* UO2H2 (R-3m): rVV10 (remark: doubtful) hole conductivity effective mass (directional harmonic mean) 0.818 m₀
* ScGaBr6 (Fm-3m), lattice fixed to that of YGaBr6: LAK (remark: doubtful) hole conductivity effective mass (directional harmonic mean) 1.219 m₀
* La2OSeF2 (R-3m): DFT-PBEsol hole conductivity effective mass (directional harmonic mean) 1.168 m₀
* MgHgGe2P4 (I-4), uniaxial [001] strain of -2.4%: PBEsol+D3 hole conductivity effective mass (directional harmonic mean) 0.265 m₀, strain energy 1.958 meV/atom, longitudinal stress in uniaxial tension (+) or compression (−) -1.146 GPa
* In2GeS5 (P1): PBEsol+D3 hole conductivity effective mass (directional harmonic mean) 0.853 m₀
* LaAuO2 (Pnnm), +1.5% (010) biaxial strain, out-of-plane dimension fixed: mBJ (remark: doubtful) hole conductivity effective mass (directional harmonic mean) 1.321 m₀
* C10H8N2 (P2_1/c), pressure: 4.5 GPa: DFT (LDA) hole conductivity effective mass (directional harmonic mean) 2.318 m₀
* ThSeF2 (Pmmn): DFT-PBEsol hole conductivity effective mass (directional harmonic mean) 0.486 m₀, Hill shear modulus 44.87 GPa, Hill Young's modulus EH 119.1 GPa, Poisson's ratio νH in the Hill approximation 0.328, polycrystalline longitudinal sound velocity 4.520 km s⁻¹
* KLiZn3O4 (Cm), +1.5% (001) biaxial strain: DFT-PBEsol hole conductivity effective mass (directional harmonic mean) 0.937 m₀, strain energy 1.941 meV/atom, ⟨σ∥⟩ (tension positive) 1.779 GPa
* HfZrSeO5 (Pm): rev-vdW-DF2 (remark: doubtful) hole conductivity effective mass (directional harmonic mean) 0.615 m₀
* C6H8Cl2N2Pd (P2/c), +2% (010) biaxial strain, out-of-plane dimension fixed: BEEF-vdW hole conductivity effective mass (directional harmonic mean) 1.286 m₀
* KNaPH (P3m1): BEEF-vdW hole conductivity effective mass (directional harmonic mean) 1.083 m₀
* C4H8N10O8 (P-1), pressure: 3 GPa: DFT (LDA) hole conductivity effective mass (directional harmonic mean) 3.802 m₀
* Cs2ZnSnTeSe3 (Cm): optB88-vdW hole conductivity effective mass (directional harmonic mean) 0.598 m₀
* anti-K2NiF4-type Ca4As2O, +1.5% (100) biaxial strain: vdW-DF-cx hole conductivity effective mass (directional harmonic mean) 0.312 m₀
* MgHg2Te3 (Cmc2_1): DFT-r2SCAN hole conductivity effective mass (directional harmonic mean) 0.192 m₀
* Ga3Al2P4Sb (Imm2), +4.5% (001) biaxial strain, out-of-plane dimension fixed: DFT-PBEsol (remark: doubtful) hole conductivity effective mass (directional harmonic mean) 0.192 m₀
* Hg2Zn4S3Se3 (P3m1): GLLB-SC hole conductivity effective mass (directional harmonic mean) 0.286 m₀
* Mg3Cd3S4Se2 (P3m1), +1.5% (0001) biaxial strain: PBEsol+D3 hole conductivity effective mass (directional harmonic mean) 0.485 m₀
* CaTl2Se2O8 (R-3m): DFT-HSE06 (remark: doubtful) hole conductivity effective mass (directional harmonic mean) 2.100 m₀
* CsKNa2Te2 (I-4m2): DFT-r2SCAN hole conductivity effective mass (directional harmonic mean) 1.077 m₀, configurational energy (P4mm ordering taken as zero) -4.511 meV/atom
* PbGe2Cl6 (C2/m): optB88-vdW hole conductivity effective mass (directional harmonic mean) 2.623 m₀
* YInN2 (C2/m): DFT-PBEsol hole conductivity effective mass (directional harmonic mean) 0.616 m₀
* Rb2SrSn2S4 (C2/m): DFT-r2SCAN (remark: doubtful) hole conductivity effective mass (directional harmonic mean) 0.571 m₀